{"formula": "cadmium(II) selenide", "case": "thin (110)-oriented layer, thickness ≈ 13 Å, Te substituted for the outermost Se", "xc": "PBE+D4", "E_vac − E_CBM [eV]": 4.31}
{"formula": "hexagonal La2O3", "sg": "P-3m1", "case": "(10-11) surface, 11.8 Å film", "xc": "GGA-PBEsol", "E_vac − E_CBM [eV]": 1.12, "measured": "La2O3 (P-3m1): electron affinity = 1.9 eV"}
{"formula": "Li2AgP", "sg": "P6_3/mmc, No. 194", "case": "(0001) facet, 7.7 Å thick film", "xc": "r²SCAN", "E_vac − E_CBM [eV]": 1.81}
{"formula": "BN", "sg": "Fmm2", "case": "sheet, 2 layers", "xc": "DFT-LDA", "E_vac − E_CBM [eV]": 2.01, "measured": "BN (cubic, F-43m): electron affinity = -0.3 eV"}
{"formula": "Sn2Pt2Se5S3", "case": "two-dimensional crystal", "xc": "GGA-PBEsol", "remark": "doubtful", "E_vac − E_CBM [eV]": 4.71}
{"formula": "In12TeSe10S", "case": "two-dimensional crystal", "xc": "DFT-LDA", "E_vac − E_CBM [eV]": 4.41}
{"formula": "InCl", "case": "(001) film, about 9 Å thick, with Au for the outermost In", "xc": "GGA-PBEsol", "E_vac − E_CBM [eV]": 3.81}
{"formula": "HgSnCO", "sg": "R3m, No. 160", "case": "(11-20) facet, 3.6 Å thick film", "xc": "r²SCAN", "E_vac − E_CBM [eV]": 4.42}
{"formula": "rock-salt PbSe", "sg": "Fm-3m", "case": "(110) surface, 8.8 Å film", "xc": "r2SCAN+rVV10", "E_vac − E_CBM [eV]": 3.45, "measured": "PbSe (Fm-3m): electron affinity = 4.2 eV"}
{"formula": "CdZnO2", "sg": "Pmc2_1, No. 26", "case": "(010) facet, 6.1 Å thick film", "xc": "HSE06@PBE", "E_vac − E_CBM [eV]": 4.95}
{"formula": "AlB2P3", "sg": "Cmc2_1, No. 36", "case": "(110) facet, 10.3 Å thick film", "xc": "PBE0@PBE", "E_vac − E_CBM [eV]": 3.51}
{"formula": "Na3I2Br", "sg": "P-6m2, No. 187", "case": "(11-20) facet, 8.6 Å thick film", "xc": "DFT-LDA", "E_vac − E_CBM [eV]": 2.95}